{"compound": "RbNa4CuO2Se", "space_group": "#123", "method": "PBEsol", "incompressibility [GPa]": 34}